Within HSE12s, monoclinic PNO (Cc, #9) is found to have a theoretical direct band gap of 7.524 eV.
trigonal Ga₄In₂As₃Sb₃ (P3m1, #156) was studied in hybrid DFT (HSE06), where its theoretical direct band gap equals 0.179 eV.
Within QSGW, tetragonal ordered KMg₀.₅Cd₀.₅P (P4̄m2, #115) is found to have a theoretical direct band gap of 2.006 eV.
Within DFT (r2SCAN), rhombohedral AlCdSbSe (R3m, #160) is found to have a theoretical direct band gap of 0.883 eV.